Sn4Ge2STe5 (space group P3m1, trigonal) was studied in DFT-r2SCAN, where its a-axis length equals 4.315 Å and its lattice constant c equals 22.39 Å.

Within DFT-HSE06, Ga2MnS2Se2 (space group P1, triclinic) is found to have an a-axis length of 5.620 Å, a unit cell dimension b of 5.650 Å and a lattice constant c of 6.556 Å.

Within DFT-r2SCAN, CoS2Cl2 (space group C2/m, monoclinic) is found to have an a-axis length of 5.873 Å, a unit cell dimension b of 10.13 Å and a lattice constant c of 7.434 Å.

Within DFT-r2SCAN, Ge substituting for P in In4PAs2Sb (space group P-4m2) (1 in 4) is found to have an a-axis length of 4.358 Å, a lattice constant c of 12.44 Å, a ⟨d⟩ from the doped site to its 4 NNs of 2.608 Å and a change in average atomic volume of 0.657 %.

SnThRb2S4 (space group P2/m, monoclinic) was studied in DFT-r2SCAN, where its a-axis length equals 7.407 Å, its unit cell dimension b equals 4.246 Å and its lattice constant c equals 7.954 Å.

Bi2CaBaLi2 (space group C2/m, monoclinic) was studied in DFT-HSE06, where its a-axis length equals 8.527 Å, its unit cell dimension b equals 4.927 Å, its lattice constant c equals 8.374 Å, its ρ equals 5.751 g/cm^3, its avg. NN distance r_NN equals 3.060 Å and its avg. distance from Ca to its 12 NNs equals 3.288 Å.

Within HSE06+D3, Si substituting for C in Sc2CF2 (space group P-3m1) (25% Si) is found to have an a-axis length of 3.458 Å, a lattice constant c of 6.149 Å, a ⟨d⟩ from the doped site to its 6 NNs of 2.498 Å and a change in average atomic volume of 0.951 %.

Titanium substituting for antimony (6-fold site) in Sb4Te3 (space group R-3m, rhombohedral) (on 1 of 16 sublattice sites) was studied in DFT-r2SCAN, where its a-axis length equals 4.293 Å, its lattice constant c equals 43.27 Å, its ⟨d⟩ from the doped site to its 6 NNs equals 2.887 Å and its change in average atomic volume equals -0.870 %.

Within HSE06+D3, HRhS2 (space group Pmn21) is found to have an a-axis length of 3.524 Å, a unit cell dimension b of 7.801 Å, a lattice constant c of 4.592 Å, a ρ of 4.421 g/cm^3, an avg. NN distance r_NN of 1.841 Å and an average interlayer distance d of 7.801 Å.

ZnPtBa (space group P6_3/mmc, hexagonal) was studied in DFT-r2SCAN, where its a-axis length equals 4.434 Å and its lattice constant c equals 9.187 Å.

Chlorine substituting for sulfur (next to 2 Mo and 1 V) in VMo2ZrS8 (space group Pmm2, orthorhombic) (on 1 of 16 sublattice sites) was studied in r2SCAN+D3(BJ), where its a-axis length equals 3.256 Å, its unit cell dimension b equals 12.15 Å, its lattice constant c equals 5.694 Å, its ⟨d⟩ from the doped site to its 3 NNs equals 2.479 Å and its change in average atomic volume equals 0.302 %.

Y4SiGeS2 (space group I-4m2, tetragonal) was studied in DFT-r2SCAN, where its a-axis length equals 5.714 Å and its lattice constant c equals 11.46 Å.

Gallium substituting for indium in In2Ti5 (space group C2/m, monoclinic) (on 1 of 8 sublattice sites) was studied in DFT-r2SCAN, where its a-axis length equals 9.788 Å, its unit cell dimension b equals 3.878 Å, its lattice constant c equals 6.652 Å, its ⟨d⟩ from the doped site to its 12 NNs equals 2.896 Å and its change in average atomic volume equals -1.339 %.

Within DFT-r2SCAN, layered perovskite distrontium ruthenate (space group I4/mmm, tetragonal) is found to have an a-axis length of 3.852 Å, a lattice constant c of 12.79 Å, a ρ of 5.955 g/cm^3, an avg. NN distance r_NN of 2.115 Å and a minimum interatomic distance of 1.926 Å. Experimentally, it has a = 3.87, c = 12.74 Å and a density of 5.911 g/cm³ (K2NiF4 type).

Within DFT-r2SCAN, AgTi3S6 (space group R-3, rhombohedral) is found to have an a-axis length of 5.951 Å, a lattice constant c of 19.17 Å, a ρ of 3.760 g/cm^3, an avg. NN distance r_NN of 2.447 Å and a minimum interatomic distance of 2.420 Å.

Within DFT-r2SCAN, magnesium substituting for titanium in cubic strontium titanate (on 1 of 7 sublattice sites) is found to have an a-axis length of 3.930 Å, a ⟨d⟩ from the doped site to its 6 NNs of 2.030 Å and a change in average atomic volume of 1.310 %.

Within DFT-r2SCAN, germanium substituting for tin in SnTi3 (space group Pm-3m, cubic) (on 1 of 8 sublattice sites) is found to have an a-axis length of 4.135 Å, a ⟨d⟩ from the doped site to its 12 NNs of 2.845 Å and a change in average atomic volume of -1.419 %.

Within DFT-r2SCAN, gold substituting for magnesium in IrMgNaH6 (space group F-43m, cubic) (on 1 of 4 sublattice sites) is found to have an a-axis length of 6.835 Å, a ⟨d⟩ from the doped site to its 12 NNs of 2.548 Å and a change in average atomic volume of 1.201 %.

Within DFT-r2SCAN, nickel substituting for copper in copper(I) tetracyanoborate (space group P-43m, cubic) (on 1 of 4 sublattice sites) is found to have an a-axis length of 5.380 Å, a ⟨d⟩ from the doped site to its 4 NNs of 1.899 Å and a change in average atomic volume of -0.406 %.

Silver substituting for silicon in thortveitite-type yttrium disilicate (on 1 of 6 sublattice sites) was studied in DFT-r2SCAN, where its a-axis length equals 7.001 Å, its unit cell dimension b equals 9.104 Å, its lattice constant c equals 4.744 Å, its ⟨d⟩ from the doped site to its 4 NNs equals 1.984 Å and its change in average atomic volume equals 2.627 %.

Sb substituting for Al in Pt3Al (space group P4/mbm) (1 in 8) was studied in DFT-r2SCAN, where its a-axis length equals 5.516 Å, its lattice constant c equals 7.878 Å and its change in average atomic volume equals 1.592 %.

Within DFT-r2SCAN, SrMgCu2Ga2 (space group C2/m) is found to have an a-axis length of 7.435 Å, a unit cell dimension b of 4.292 Å and a lattice constant c of 7.335 Å.

Sc3Ni4Ge4 (space group Immm) was studied in DFT-r2SCAN, where its a-axis length equals 3.892 Å, its unit cell dimension b equals 6.572 Å and its lattice constant c equals 12.84 Å.

Selenium substituting for arsenic (site 1 of 2) in Al5P2As3 (space group C2, monoclinic) (8.33% Se-doped) was studied in DFT-r2SCAN, where its a-axis length equals 12.49 Å, its unit cell dimension b equals 5.599 Å, its lattice constant c equals 8.839 Å, its ⟨d⟩ from the doped site to its 4 NNs equals 2.544 Å and its change in average atomic volume equals -0.226 %.

Si substituting for P (site 4 of 6) in AlB2P3 (space group P3m1) (1 in 18) was studied in DFT-r2SCAN, where its a-axis length equals 3.367 Å, its lattice constant c equals 17.50 Å, its avg. dopant–NN distance equals 1.990 Å and its change in average atomic volume equals -0.335 %.

Within DFT-r2SCAN, Ba3MgO (space group Pm-3m) is found to have an a-axis length of 5.597 Å, a ρ of 4.284 g/cm^3, an avg. NN distance r_NN of 3.030 Å and an avg. distance from Mg to its 12 NNs of 3.958 Å.

CuNiMo (space group P-6m2, hexagonal) was studied in DFT-r2SCAN, where its a-axis length equals 4.119 Å and its lattice constant c equals 2.515 Å.

Within DFT-r2SCAN, molybdenum substituting for manganese in Pd6MnCr (space group P4/mmm, tetragonal) (on 1 of 4 sublattice sites) is found to have an a-axis length of 3.895 Å, a lattice constant c of 7.804 Å, a ⟨d⟩ from the doped site to its 12 NNs of 2.728 Å and a change in average atomic volume of 0.039 %.

Within DFT-r2SCAN, gallium substituting for indium in In2LaMg6 (space group P4/mmm, tetragonal) (on 1 of 8 sublattice sites) is found to have an a-axis length of 4.597 Å, a lattice constant c of 10.46 Å, a ⟨d⟩ from the doped site to its 5 NNs of 2.753 Å and a change in average atomic volume of -1.109 %.

Within DFT-r2SCAN, In2CuAu9 (space group P4/mmm, tetragonal) is found to have an a-axis length of 4.180 Å and a lattice constant c of 12.12 Å.

HgCd3S2Te2 (space group R3m, rhombohedral) was studied in DFT-r2SCAN, where its a-axis length equals 4.399 Å and its lattice constant c equals 43.23 Å.

Lead substituting for indium (site 3 of 5) in In5P2Sb3 (space group Cm, monoclinic) (on 1 of 15 sublattice sites) was studied in DFT-r2SCAN, where its a-axis length equals 7.782 Å, its unit cell dimension b equals 4.483 Å, its lattice constant c equals 18.38 Å, its ⟨d⟩ from the doped site to its 4 NNs equals 2.805 Å and its change in average atomic volume equals 1.352 %.